crystal, symmetry, method, remark, result
InGa6TcSi8O28, "P1, triclinic", r2SCAN, the magnetic order is undecided, maximum local magnetic moment 1.21 Bohr magnetons; Js 0.05 T; magnetic energy difference ΔE = E_other − EFM (lowest-energy other order) -0.4 meV per magnetic atom
Ti2FeCo3Sn2, "Pn-3m, cubic", r2SCAN, -, maximum local magnetic moment 1.60 Bohr magnetons; Js 0.31 T; magnitude of the spin polarisation of the Fermi-level density of states 85 %; magnetic energy difference ΔE = E_other − EFM (lowest-energy other order) -21 meV per magnetic atom
Sr4Ca2Pb2Mg3NiW4O24, P-1, r2SCAN, the magnetic order is undecided, maximum local magnetic moment 1.65 Bohr magnetons; Js 0.05 T; magnetic energy difference ΔE = E_other − EFM (lowest-energy other order) -0.2 meV per magnetic atom
SrMg2Ni9, "P4/mbm, tetragonal", r2SCAN, -, maximum local magnetic moment 0.68 Bohr magnetons; Js 0.33 T; magnitude of the spin polarisation of the Fermi-level density of states 38 %; magnetic energy difference ΔE = E_other − EFM (lowest-energy other order) 12 meV per magnetic atom
Al35NbN36, "P3m1, trigonal", r2SCAN, the magnetic order is undecided, maximum local magnetic moment 0.80 Bohr magnetons; Js 0.03 T; magnetic energy difference ΔE = E_other − EFM (lowest-energy other order) 0.0 meV per magnetic atom
Ti3VO6, "Pc, monoclinic", r2SCAN, the magnetic order is undecided, maximum local magnetic moment 1.79 Bohr magnetons; Js 0.11 T; magnitude of the spin polarisation of the Fermi-level density of states 83 %; magnetic energy difference ΔE = E_other − EFM (lowest-energy other order) 4 meV per magnetic atom
FeNiAs4, "P2/m, monoclinic", r2SCAN, -, maximum local magnetic moment 0.98 Bohr magnetons; Js 0.00 T; magnitude of the spin polarisation of the Fermi-level density of states 0.00 %; magnetic energy difference ΔE = E_other − EFM (lowest-energy other order) -6 meV per magnetic atom
CrTi23O48, Cm, r2SCAN, the magnetic order is undecided, maximum local magnetic moment 1.53 Bohr magnetons; Js 0.03 T; magnetic energy difference ΔE = E_other − EFM (lowest-energy other order) 0.0 meV per magnetic atom
Ag3V4O12, "C2/m, monoclinic", r2SCAN, the magnetic order is undecided, maximum local magnetic moment 0.38 Bohr magnetons; Js 0.00 T; magnetic energy difference ΔE = E_other − EFM (lowest-energy other order) -0.4 meV per magnetic atom
Fe3Co4Zn, "I41/amd, tetragonal", r2SCAN, -, maximum local magnetic moment 2.98 Bohr magnetons; Js 1.88 T; magnitude of the spin polarisation of the Fermi-level density of states 42 %; magnetic energy difference ΔE = E_other − EFM (lowest-energy other order) 250 meV per magnetic atom
CuHg6Zn8CmSe8S8, "Cm, monoclinic", r2SCAN+rVV10, the magnetic order is undecided, maximum local magnetic moment 6.63 Bohr magnetons; Js 0.11 T; magnetic energy difference ΔE = E_other − EFM (lowest-energy other order) 0.0 meV per magnetic atom
Sc3MoO6, "Ia-3, cubic", r2SCAN+U, -, maximum local magnetic moment 1.77 Bohr magnetons; Js 0.00 T; magnetic energy difference ΔE = E_other − EFM (lowest-energy other order) -6 meV per magnetic atom
Gd2AlO3N, I4mm, r2SCAN, -, maximum local magnetic moment 6.85 Bohr magnetons; Js 0.00 T; magnetic energy difference ΔE = E_other − EFM (lowest-energy other order) -3 meV per magnetic atom
Mn2AlTe4, Pnma, r2SCAN, -, maximum local magnetic moment 4.40 Bohr magnetons; Js 0.52 T; magnitude of the spin polarisation of the Fermi-level density of states 100 %; magnetic energy difference ΔE = E_other − EFM (lowest-energy other order) 32 meV per magnetic atom
Ti2CrSi6, "C222, orthorhombic", r2SCAN, -, maximum local magnetic moment 0.99 Bohr magnetons; Js 0.00 T; magnitude of the spin polarisation of the Fermi-level density of states 0.00 %; magnetic energy difference ΔE = E_other − EFM (lowest-energy other order) -22 meV per magnetic atom
Na8GdGa4AlGe6O24(BH4)2, "P-4, tetragonal", r2SCAN, the magnetic order is undecided, maximum local magnetic moment 6.80 Bohr magnetons; Js 0.11 T; magnetic energy difference ΔE = E_other − EFM (lowest-energy other order) 0.0 meV per magnetic atom
W2Mn4Si5, "Ibam, orthorhombic", r2SCAN, -, maximum local magnetic moment 2.46 Bohr magnetons; Js 0.00 T; magnitude of the spin polarisation of the Fermi-level density of states 0.00 %; magnetic energy difference ΔE = E_other − EFM (lowest-energy other order) -21 meV per magnetic atom
Ca2LaMn2O7, "Cmc21, orthorhombic", r2SCAN, the magnetic order is undecided, maximum local magnetic moment 2.87 Bohr magnetons; Js 0.00 T; magnitude of the spin polarisation of the Fermi-level density of states 0.00 %; magnetic energy difference ΔE = E_other − EFM (lowest-energy other order) -1 meV per magnetic atom
Bi12MnGa11O48, Cmmm, HSE06, -, maximum local magnetic moment 3.37 Bohr magnetons; Js 0.06 T
KSrCa3Co8GaGe7, "P4/nmm, tetragonal", r2SCAN+rVV10, the magnetic order is undecided, maximum local magnetic moment 0.67 Bohr magnetons; Js 0.00 T; magnitude of the spin polarisation of the Fermi-level density of states 0.00 %; magnetic energy difference ΔE = E_other − EFM (lowest-energy other order) -3 meV per magnetic atom
Cs2Ag, "P42/mnm, tetragonal", r2SCAN, -, maximum local magnetic moment 0.06 Bohr magnetons; Js 0.04 T; magnitude of the spin polarisation of the Fermi-level density of states 5 %
Pb8Zr6TaMoO24, "R3, rhombohedral", r2SCAN, the magnetic order is undecided, maximum local magnetic moment 1.62 Bohr magnetons; Js 0.06 T
CsBa6Zr7O21, "R-3, rhombohedral", r2SCAN, -, maximum local magnetic moment 0.06 Bohr magnetons; Js 0.02 T; magnitude of the spin polarisation of the Fermi-level density of states 61 %
MnNi12Ga2Sb, "I4/mmm, tetragonal", r2SCAN, -, maximum local magnetic moment 3.61 Bohr magnetons; Js 0.50 T; magnitude of the spin polarisation of the Fermi-level density of states 45 %; magnetic energy difference ΔE = E_other − EFM (lowest-energy other order) 265 meV per magnetic atom